Task: estimate the transition-state theory on HSE06-D3(BJ)//r²SCAN+rVV10 result for the reaction N-H* + PH3 → N-PH2* + H2 on a-Si2N2O with NH2, OH and NH surface densities of 1.7, 3.4 and 3.4 nm⁻² (1.18 nm² slab cell, gas phase at 10 Pa) (remark: r2SCAN+rVV10 missed its lab check on sticking probabilities; its edge-sharing tetrahedra may be unusually reactive; one patch of a glass that a learned potential made; the slab has a lower form).
Answer: common logarithm of the forward reaction rate coefficient (per second, from the adsorbed state) at 250 °C -12.3

Task: estimate the transition-state theory on rev-vdW-DF2//r²SCAN+rVV10 result for the reaction GeCl4 → GeCl3* + Cl* (opening one of the surface's Si-O bonds) on dried a-SiO2 substrate with strained Si exposed at the surface and free OH at 1.4 groups/nm² (1.45 nm² slab cell, gas phase at 10 Pa) (remark: this method missed its lab check on sticking probabilities; one patch of a glass that a learned potential made; the slab has a lower form; with estimated vibrations).
Answer: common logarithm of the forward reaction rate coefficient (per second, from the adsorbed state) at 250 °C 7.2

Q: What does transition-state theory on rev-vdW-DF2//r²SCAN+rVV10 give for the reaction [C5H7O2]* + Ru(C6H6)(chd) → [C5H7O2]Ru(C6H6)* + chd (Ru(C6H6)(chd) = (benzene)(1,3-cyclohexadiene)ruthenium) at a full inhibitor layer of acetylacetone (enol) (bound by Hacac → C5H7O2* + ½ H2; 2.5 per nm²) on clean (0001) surface of ruthenium (1.57 nm² slab cell, gas phase at 10 Pa) (remark: not checked against measurements; from a constrained structure, not a true saddle; with estimated vibrations)?
A: The common logarithm of the forward reaction rate coefficient (per second, from the adsorbed state) at 250 °C is -15.5.

Task: estimate the transition-state theory on optB88-vdW//r²SCAN+rVV10 result for the reaction [C2H3O]* + Hf(NMe2)4 → NMe2* + [C2H3O]Hf(NMe2)3* (Hf(NMe2)4 = tetrakis(dimethylamido)hafnium) at a full inhibitor layer of acetic acid (bound by AcOH → C2H3O* + O* + ½ H2; 3.9 per nm²) on clean (110) surface of molybdenum (1.54 nm² slab cell, gas phase at 10 Pa) (remark: not checked against measurements; with estimated vibrations).
Answer: common logarithm of the forward reaction rate coefficient (per second, from the adsorbed state) at 250 °C 0.9